Formula & Space group & System & Functional & Result \\
\hline
Pb2SeTe & No. 59 & (1 0 0) surface, slab thickness = 17.7 Å & r2SCAN & electron affinity 3.87 eV \\
Mg2CdO3 & P2/m & - & HSE06 & formation energy -2.14 eV/atom \\
full-Heusler Co2FeSi & - & Cd substituting for Co (Cd_Co), 1-in-16 replacement & PBEsol+DMFT & largest lasting moment of a d shell in the paramagnet 2.446 μB; largest instantaneous moment of a d shell 2.668 μB \\
W3GeSi5 & - & slab cut parallel to the (110) plane, around 9 Å in thickness & WC & calculated band gap 0.00 eV \\